DFT results

crystal & space group & case & theory & remark & result \\
\hline
diamond (Fd-3m structure) in which indium substitutes for 1.56% of the carbon atoms (2.8×10²¹ impurities per cubic centimeter) & - & neutral dopants on a regular lattice, r2SCAN cell of the dopant-free crystal, SOC off & LAK on r2SCAN geometries & not checked against measurements; the valence band edge is ill-defined & computed lowest majority-spin in-gap impurity band centre, E − E$_{VBM}$ 0.26 eV; computed onset of the lowest majority-spin impurity band in the gap relative to E$_{VBM}$ -0.01 eV; computed lowest spin-majority gap impurity band, upper edge above the VBM 1.08 eV; occupied fraction of the lowest majority-spin defect band in the energy gap 100 %; In weight of the lowest majority-spin impurity band in the band gap 27 %; In-neighbor fraction of the lowest majority-spin IB in the gap 38 % \\
hydroxylated (0001) surface of hexagonal La$_2$O$_3$ with 10.0 OH groups per nm² & - & surface O atom (bonded to 3 La, and to Al of the adsorbate; 0.7 Å below the adsorbate-free surface's top heavy atom) beside the adsorbed product of the step O-H* + AlMe2(OiPr) → O-AlMe(OiPr)* + CH4, coverage 0.83 × 10¹⁴ cm⁻² & r2SCAN ΔSCF on r2SCAN+rVV10 geometries & its lab check passed, but had no case like this; one of several forms of this termination; the surface is metastable, as it has a lower form; the substrate's O line converged slowly; the product may have lower forms; a little less sure, as it converged slowly & O 1s CLS relative to the substrate component 0.74 eV; core-hole screening contribution to the O 1s BE shift relative to the substrate signal 0.61 eV \\
monoclinic ZrO2 & P21/c & Al on Zr's site next to Ga on Zr's site, charge -2 & DFT (r2SCAN) & - & net Bader charge of one zirconium atom located 4.2 Å from the centre of the defect 2.65 e; net Bader charge of one oxygen atom located 4.4 Å from the centre of the defect -1.32 e \\
the aqueous cleavage of the Si-O bond of SiF-O at a corner of the prism Si6O9, on the edge between its two triangles, whose other corners bear H (a cluster model of SiO2) by OH⁻ & - & 3 further explicit waters, etchant at 1 mol/L, associative path & PBE0-D3(BJ)/SMD//B3LYP-D4 & this method missed its lab check; the change with temperature is unreliable & log10 k (Eyring, per bond, k in s⁻¹, 80 °C, 1 M etchant) 3.8 \\
restructured C54 TiSi$_2$(001) with 0.6 O nm⁻² adsorbed on the initially bare surface & - & reaction H2O(g) → O(surface) + H2(g), surface area of 1.57 nm² per cell & r2SCAN+rVV10 & not checked against measurements; a rebuilt layer, which a real surface needn't reach & mean differential reaction energy over the range from zero to this coverage -2.10 eV \\
HfO$_2$/Si(001) interface with a nearby oxygen vacancy & - & 6.5 Å into the amorphous HfO2 from interface 1, the upper (001) face of Si against HfO2, total charge 0, reaction: the O vacancy + H2 → 2 H on its cations & r2SCAN+rVV10 & one path at one site in one model; the start was held apart, and is no minimum; the H2 is bound to the site; not checked against measurements & initial-state energy relative to the isolated neutral site and gas-phase H$_2$ 0.54 eV \\
amorphous ternary oxide containing gallium and zinc in a mole ratio of 1 to 5 & - & O atom (bonded to 2 Ga and 1 Zn; 3.18 Å from the defect) at interstitial H (charge -1; as a hydroxyl; nearest metals Ga at 2.4 Å, Zn at 2.6 Å, Zn at 2.7 Å, Zn at 2.8 Å and Zn at 2.8 Å) & DFT (r2SCAN) & not checked against measurements; a learned potential made the glass; metals trap two of the electrons, and in HSE06 such forms are almost never as stable as charge +1; includes a lasting rearrangement of the glass; without the cell's charged background, about 0.2 eV higher per unit of positive charge; with the core hole its sign may differ & O 1s XPS binding energy shift (initial-state approximation) referenced to the mean of all O sites in the defect-free film 0.16 eV; O 1s binding energy shift without final-state effects, relative to the same atom in the absence of the defect 0.03 eV \\
extra I atom on IrAl(110) (Al/Ir termination) at a pre-existing I coverage of 4.9 nm⁻² & - & in-plane cell area 1.02 nm² & r2SCAN+rVV10//rev-vdW-DF2 & the same calculation in rev-vdW-DF2 missed its lab check on clean surfaces & adsorption energy (negative values indicate binding) -2.35 eV; shift in adsorption energy vs. the clean surface (positive if weaker) 0.73 eV \\
hexagonal gallium(III) nitride & - & Mn substitutional on Ga complexed with a N-site vacancy, charge +3, spin 2, about Cs symmetry, nucleus: N with 1 Mn at 1.88 Å and 3 Ga at 1.93 to 1.99 Å, 1.88 Å from the atom with the most spin, mean of 2 alike & r2SCAN on HSE06 geometries & - & ¹⁴N nuclear quadrupole coupling constant -1.16 MHz; spin-up minus spin-down electron count in the atom's Voronoi cell 0.036 electrons \\
AuAl$_2$ (purple gold) & Fm-3m & freestanding 3.12 nm (111) film, 27-atomic-layer slab, Al-terminated on both sides, unrelaxed spacing of 0.87 Å to the subsurface Au layer, T = 300 K, transport along [10-1], projected onto atomic spheres & DFT (r2SCAN) & - & relative surface-state contribution to the ballistic conductance (states with over 75% weight within 5 Å of the surface) 2 % \\
bare cubic TaN(100), distorted & - & surface N atom (bonded to 3 Ta, and to W of the adsorbate; 0.7 Å above the adsorbate-free surface's top heavy atom) beside intact adsorbed W(NtBu)2(NMe2)2, coverage 0.65 per nm² & r2SCAN on r2SCAN+rVV10 geometries & the thin slab distorts; the surface is metastable, as it has a lower form; at best metastable, as a reacted form is lower; a bond of the surface opens & initial-state Bader charge of N (no core hole) -1.45 e; final-state Bader charge of N, including the core-hole charge -1.27 e \\
amorphous InGaZnO$_4$ & - & Ga atom (bonded to 5 O; to 4 O without the defect; 3.53 Å from the defect) at interstitial H (charge +1; as a hydroxyl; nearest metals Ga at 2.3 Å, In at 2.5 Å, Zn at 2.5 Å, In at 2.8 Å and In at 3.4 Å) & LAK on r2SCAN geometries & such values missed their lab check; a learned potential made the glass; includes a lasting rearrangement of the glass & ⁷¹Ga quadrupole coupling C_Q (eQV_zz/h) 12.3 MHz \\